Computed values

Formula & System & Functional & Remark & Result \\
\hline
gaseous Mo(CO)(N2) & name: carbonyl(dinitrogen)molybdenum & ωB97M-V//ωB97X-D3(BJ) & a ground state's spin is unsure & VIE 6.41 eV \\
gaseous RuOCl4 & name: tetrachlorooxoruthenium & ωB97M-V//ωB97X-D3(BJ) & not checked against measurements & VIE 10.88 eV; IE_ad (rearranged cation structure) 10.09 eV; adiabatic electron affinity (AEA) 4.71 eV \\
gaseous MoSF3 & name: trifluorosulfidomolybdenum & ωB97M-V//ωB97X-D3(BJ) & not checked against measurements & VIE 9.07 eV; first adiabatic ionization energy 8.66 eV; electron affinity (vertical) 2.11 eV; adiabatic electron affinity (AEA) 2.70 eV; anion VDE 3.20 eV \\
gaseous WCl5(SH) & name: pentachloro(sulfanyl)tungsten & B2GP-PLYP-D3(BJ)//ωB97X-D3(BJ) & not checked against measurements & VIE 9.95 eV; first adiabatic ionization energy 9.13 eV; adiabatic electron affinity (AEA) 3.83 eV; anion VDE 3.96 eV \\
gaseous SiOFBr & name: bromofluorooxosilicon & B2GP-PLYP-D3(BJ)//ωB97X-D3(BJ) & - & VIE 11.52 eV; first adiabatic ionization energy 10.94 eV \\
gaseous ZrH3Cl & name: chlorotrihydridozirconium & r2SCAN-D4//ωB97X-D3(BJ) & not checked against measurements & VIE 10.62 eV; IE_ad (rearranged cation structure) 8.20 eV; electron affinity (vertical) 0.82 eV; adiabatic electron affinity (AEA) 1.16 eV; anion VDE 1.41 eV \\
gaseous ZnH & name: zinc monohydride & CCSD(T)//ωB97X-D3(BJ) & not checked against measurements & VIE 7.85 eV; first adiabatic ionization energy 7.81 eV; electron affinity (vertical) 0.76 eV; adiabatic electron affinity (AEA) 0.85 eV; anion VDE 0.95 eV \\
gaseous As(SiH3) & name: (silyl)arsenic & r2SCAN-D4//ωB97X-D3(BJ) & not checked against measurements & VIE 9.26 eV; IE_ad (rearranged cation structure) 8.31 eV; electron affinity (vertical) 1.45 eV; adiabatic electron affinity (AEA) 1.60 eV; anion VDE 1.68 eV \\
gaseous WO2F2 & name: difluorodioxotungsten & B2GP-PLYP-D3(BJ)//ωB97X-D3(BJ) & not checked against measurements; spin-contaminated & VIE 12.61 eV \\
gaseous AlBr2 & name: aluminium dibromide & CCSD(T)//ωB97X-D3(BJ) & not checked against measurements & VIE 8.46 eV; electron affinity (vertical) 1.98 eV; adiabatic electron affinity (AEA) 2.50 eV; anion VDE 3.02 eV \\
gaseous Nb(NtBu)(NEt2)3 & name: (tert-butylimido)tris(diethylamido)niobium (TBTDEN) & ωB97M-V//ωB97X-D3(BJ) & not checked against measurements & VIE 7.19 eV; first adiabatic ionization energy 6.72 eV; adiabatic electron affinity (AEA) 0.08 eV; anion VDE 0.83 eV \\
gaseous ZrCl4(py) & name: tetrachloro(pyridine)zirconium & B2GP-PLYP-D3(BJ)//ωB97X-D3(BJ) & not checked against measurements & VIE 10.55 eV; first adiabatic ionization energy 9.49 eV; electron affinity (vertical) 0.86 eV; adiabatic electron affinity (AEA) 1.36 eV; anion VDE 2.07 eV \\
gaseous HfHF2 & name: difluorohydridohafnium & CCSD(T)//ωB97X-D3(BJ) & not checked against measurements & VIE 8.10 eV; first adiabatic ionization energy 7.68 eV; electron affinity (vertical) 0.97 eV; adiabatic electron affinity (AEA) 1.00 eV; anion VDE 1.05 eV \\
gaseous Mo(NtBu)2(NH2) & name: amidobis(tert-butylimido)molybdenum & PBE0-D3(BJ)//ωB97X-D3(BJ) & not checked against measurements & VIE 7.03 eV; first adiabatic ionization energy 6.54 eV; electron affinity (vertical) 0.76 eV; adiabatic electron affinity (AEA) 0.98 eV; anion VDE 0.97 eV \\
gaseous ReO3H & name: hydridotrioxorhenium & ωB97M-V//ωB97X-D3(BJ) & not checked against measurements & VIE 12.53 eV; IE_ad (rearranged cation structure) 9.76 eV; electron affinity (vertical) 1.52 eV; adiabatic electron affinity (AEA) 1.82 eV \\
gaseous TaFCl3 & name: trichlorofluorotantalum & PBE0-D3(BJ)//ωB97X-D3(BJ) & not checked against measurements & VIE 7.91 eV; first adiabatic ionization energy 7.22 eV; electron affinity (vertical) 1.24 eV; adiabatic electron affinity (AEA) 1.75 eV; anion VDE 2.70 eV \\
gaseous YCp2 & name: bis(cyclopentadienyl)yttrium & ωB97M-V//ωB97X-D3(BJ) & not checked against measurements & VIE 4.69 eV; first adiabatic ionization energy 4.67 eV \\
gaseous Ta(NEtMe)2 & name: bis(ethylmethylamido)tantalum & r2SCAN-D4//ωB97X-D3(BJ) & not checked against measurements & VIE 5.47 eV \\
gaseous GaMeI & name: iodo(methyl)gallium & r2SCAN-D4//ωB97X-D3(BJ) & not checked against measurements & VIE 7.75 eV; first adiabatic ionization energy 6.80 eV; adiabatic electron affinity (AEA) 1.95 eV \\
gaseous SiH3(dmae) & name: (2-dimethylaminoethoxy)silane & r2SCAN-D4//ωB97X-D3(BJ) & not checked against measurements & VIE 8.30 eV; IE_ad (rearranged cation structure) 7.44 eV \\
gaseous Ni(PF3) & name: (trifluorophosphine)nickel & B2GP-PLYP-D3(BJ)//ωB97X-D3(BJ) & not checked against measurements; the double hybrid and the other functionals disagree & VIE 8.99 eV; first adiabatic ionization energy 8.35 eV \\
gaseous LaCl3(C2H4) & name: trichloro(ethylene)lanthanum & r2SCAN-D4//ωB97X-D3(BJ) & not checked against measurements & VIE 10.04 eV; first adiabatic ionization energy 9.24 eV; electron affinity (vertical) 1.07 eV; adiabatic electron affinity (AEA) 1.92 eV; anion VDE 2.75 eV \\
gaseous AgCl(C2H4) & name: chloro(ethylene)silver & ωB97M-V//ωB97X-D3(BJ) & not checked against measurements & VIE 9.50 eV; first adiabatic ionization energy 9.41 eV; electron affinity (vertical) 0.11 eV; adiabatic electron affinity (AEA) 0.65 eV; anion VDE 1.51 eV \\
gaseous Mg(O2CH) & name: (formato)magnesium & ωB97M-V//ωB97X-D3(BJ) & not checked against measurements & VIE 6.99 eV; first adiabatic ionization energy 6.86 eV; electron affinity (vertical) 0.91 eV; adiabatic electron affinity (AEA) 1.10 eV; anion VDE 1.26 eV \\